Calculated properties

[r²SCAN] Sr2Sn (space group Pnma), (100) surface: surface energy = 0.6 J/m²
[r²SCAN] Mn2Fe (space group I4/mmm): shear modulus μ = 40 GPa, Young's modulus (Y) = 106 GPa
[r²SCAN+rVV10] GaIn2Na (space group P4/mmm, no. 123), (110) surface plane: workfunction = 3.5 eV
[r²SCAN+rVV10] MgCd2Te3 (space group Cc): phonon thermal conductivity κph in the direction where it is highest, from the Boltzmann equation with r2SCAN at 300 K = 3.82 W/mK